crystal & space group & system & method & remark & isotropic ²⁹Si hyperfine coupling a [MHz] & axial ²⁹Si hyperfine coupling b (A∥ = a + 2b) [MHz] \\
\hline
diamond cubic Si & Fd-3m & Al on Si's site next to interstitial Cr, charge +1, spin 2, about Cs symmetry, nucleus: Si with 4 Si at 2.33 to 2.41 Å and 1 Cr at 2.55 Å, 2.55 Å from the atom with the most spin & r2SCAN on HSE06 geometries & the isotropic part lacks core polarization & 8.45 & 0.86 \\